Mo(110)/m-HfO2(010)/Mo(110) stack with 5.6 extra O atoms per nm², O atom (bonded to 3 Hf at 2.06 to 2.17 Å and 1 Mg at 2.28 Å; bonded to the added Mg; 4.4 Å into the monoclinic HfO2(010) from the electrode's outer plane) at Mg on Hf's site (3.2 Å into the monoclinic HfO2(010) from the electrode's outer plane) in a stack by r2SCAN ΔSCF (remark: atoms' shifts narrowly missed their lab check; one small model of the interface) -> defect-induced shift in the O 1s binding energy of the same atom -0.66 eV